{"compound": "amorphous InGaZnO4 (a-InGaZnO4)", "system": "O atom (bonded to 2 In and 2 Zn; 2.70 Å from the defect) at an O vacancy (charge 0; the missing O was bonded to 3 In and 1 Zn; nearest metals In at 1.7 Å, Zn at 1.7 Å, In at 2.3 Å, In at 2.6 Å and Ga at 3.6 Å)", "method": "HSE06 on r²SCAN geometries", "remark": "such values missed their lab check; a learned potential made the glass; the sign means little, as η is near 1", "C_Q(¹⁷O) [MHz]": 2.34}